Computed values

Task: estimate the r2SCAN+SOC result for a substitutional Cd impurity at the Ru site (CdRu) (site 1 of 3) in Ru7B3 [No. 186] (1 out of 28).
Answer: density of states within about 0.4 eV of the Fermi level 0.809 states/eV per atom

Q: What does HSE give for Cs2VF4 [I4/mmm] (remark: not the ground state)?
A: The theoretical widest gap near the Fermi level is 3.187 eV, the theoretical gap between filled and empty levels is 3.187 eV and the largest spin moment on one atom is 2.442 μB.

Q: What does rev-vdW-DF2 give for neutral Pt on the Se site (PtSe) (site 4 of 6) in Hf4PtSe6Te4 [No. 156] (supercell of 45 atoms)?
A: The density of states within about 0.4 eV of the Fermi level is 0.189 states/eV per atom.

Q: What does GGA-PBEsol give for Hf2VC3 [No. 139]?
A: The energy of formation is -0.71 eV per atom.

Q: What does r²SCAN give for a substitutional Pt impurity at the Pd site (PtPd) in SrCa2YPd [No. 10] (1 out of 6)?
A: The density of states within about 0.4 eV of the Fermi level is 0.828 states/eV per atom.

Task: estimate the HSE result for AlIn2B3P3Sb3 [No. 157].
Answer: density 4.974 g/cm³, mean distance to the nearest neighbour 2.187 Å, lattice constant a 6.648 Å, lattice constant c 6.518 Å, mean distance from In to its 4 nearest neighbours 2.567 Å and mean distance from Al to its 4 nearest neighbours 2.419 Å

Q: What does r²SCAN give for Ba2MgGa3Al4 [No. 115]?
A: The lattice constant a is 4.547 Å and the lattice constant c is 11.36 Å.

Q: What does GGA-PBEsol give for the (100) surface of CaPdNiP2 [I-4m2] (4.0 Å film)?
A: The work function is 3.81 eV.

Q: What does r²SCAN give for the (100) surface of Au3SbBi2 [Cmcm] (13.6 Å film)?
A: The density of states within about 0.2 eV of the Fermi level is 0.403 states/eV per atom.

Task: estimate the r²SCAN result for a substitutional O impurity at the N site (ON) in LaRh2B2N [No. 139] (1 out of 5).
Answer: density of states within about 0.4 eV of the Fermi level 0.176 states/eV per atom

Q: What does HSE give for Pt5NiCu6 [No. 71] (remark: doubtful: a missing or small moment may come from starting with too little spin, or none)?
A: The density of states within about 0.4 eV of the Fermi level is 0.460 states/eV per atom.

Q: What does r2SCAN+rVV10 give for the (100) surface of VSiSb [P4/nmm] (7.0 Å film)?
A: The density of states within about 0.2 eV of the Fermi level is 0.338 states/eV per atom, the spin polarisation near the Fermi level is -56.66 % and the largest spin moment on one atom is 1.774 μB.